Computed values

Task: estimate the PBEsol+DMFT result for rhombohedral Ni₄SrO₈ (space group R-3m, no. 166).
Answer: largest lasting moment of a d shell in the paramagnet 1.682 μB and largest instantaneous moment of a d shell 1.775 μB